Simulation summary

A C atom (bonded to 2 C and N) of intact adsorbed aniline on hydroxylated α-Al2O3(1-102), with 4.1 terminal OH and 4.1 bridging OH per nm² (coverage 0.82 per nm²) was studied in r2SCAN+rVV10, where its interatomic distance between bonded C atoms equals 1.39 Å, its d(C–N) equals 1.43 Å and its vertical distance above the highest heavy atom of the adsorbate-free surface equals 1.3 Å.